According to GGA-PBEsol, trigonal Cs2UCl6 [P-3m1] has a magnetic moment per atom of 0.22 μB/atom.